| crystal | symmetry | case | method | remark | result |
|---|---|---|---|---|---|
| trigonal Ta2N | P-31m | La diffusion by exchange with a vacancy, on the Ta sublattice, in a pair with one Ta vacancy | RPBE on r2SCAN geometries | not checked against measurements | solute–vacancy binding enthalpy at 0 K (positive when the pair is bound) 0.79 eV |
| hexagonal Ti3SiC2 | P6_3/mmc | Re diffusion by exchange with a vacancy, on the Si sublattice, in a pair with one Si vacancy | PBEsol on r2SCAN geometries | not checked against measurements; activation energies built on it missed their lab check | migration barrier within the (001) plane 0.86 eV; highest saddle-point energy for solute jumps, relative to the most stable solute–vacancy pair 0.86 eV |
| α-Al2O3 | R-3c | N on O's site, net spin 0 μB at charge +3 and 1 μB at charge +2 | hybrid DFT (HSE06) | it has rearranged away from the named sites; a lower electronic state was found; such values missed their lab check | reorganisation energy λ for q = +3, starting at the q = +2 equilibrium geometry 2.43 eV; Huang–Rhys factor S for relaxation in charge state +3 from the geometry of charge state +2 28; ħω_eff, charge state q = +3, along the +3/+2 configuration coordinate 85 meV; reorganisation energy λ for q = +2, starting at the q = +3 equilibrium geometry 5.20 eV; Huang–Rhys factor S for relaxation in charge state +2 from the geometry of charge state +3 100; ħω_eff, charge state q = +2, along the +3/+2 configuration coordinate 50 meV |
| Zn at the coincidence interface of Cu(111) with N-terminated wurtzite AlN(000-1) | - | one solute atom per 0.72 nm², matched at 13:9 surface cells, rotated by 13.9°, AlN strained by -2.2% and -2.2% | RPBE | the same calculation in r2SCAN missed its lab check; an idealized interface, with no sites tried inside the AlN; the cell's two interfaces act on each other across the thin layer; the conductor would break within itself first; the fracture surfaces are metastable; includes a transfer of charge that parted faces wouldn't have | Rice-Wang change in work of separation per solute atom, solute on the AlN fracture surface (negative if embrittling) -1.32 eV |
| TiSi2 | Fddd | interstitial B next to a vacancy of Ti, in a hole beside the vacant site, with a the shortest axis and c the longest | DFT-PBEsol | not checked against measurements | formation energy relative to that of off-center B on Ti's site -0.73 eV; formation energy relative to the most stable B site in the extreme Ti-rich limit, where a native defect has zero formation energy 3.91 eV; formation energy relative to the most stable B site in the extreme Si-rich limit, where a native defect has zero formation energy 0.38 eV; defect formation energy relative to the lowest-energy B site, with chemical potentials halfway between their extremes 2.15 eV |
| zinc-blende InP | F-43m | P on In's site next to interstitial H, charge +1, C3v symmetry, local vibrational mode: the 3rd highest of 9 found about its light atoms, 2-fold degenerate | HSE06 at r2SCAN's lattice | further local modes may be missing | vibrational wavenumber in the harmonic approximation using a cell with 64 sites and a single k point 399 cm-1 |
| zinc-blende GaSb | F-43m | Ti on Ga's site, in its lowest form at each charge | hybrid DFT (HSE06) | not checked against measurements | minimum principal component of the elastic dipole tensor for q = 0 (positive = expansive) 2.2 eV; intermediate principal elastic dipole component, charge 0 (sign convention: positive = expansive) 2.2 eV; elastic dipole tensor, max. principal value (q = 0, > 0 for expansion) 3.6 eV |
| non-crystalline In-Ga oxide of metal composition In:Ga = 1:2 | - | H atom (neighbours Ga at 1.60 Å (which has 3 O), In at 1.94 Å (5 O); nearest O at 2.62 and 2.62 Å) at an O vacancy holding one H (charge +1; as H on metal; the missing O was bonded to 1 In and 2 Ga; nearest metals Ga at 1.7 Å, In at 2.0 Å, Ga at 2.6 Å, Ga at 3.3 Å and In at 3.4 Å) | DFT (r2SCAN) | such values missed their lab check, which had only other elements; a learned potential made the glass | ²H quadrupolar coupling constant (C_Q) 0.097 MHz; quadrupolar asymmetry parameter ηQ 0.11 |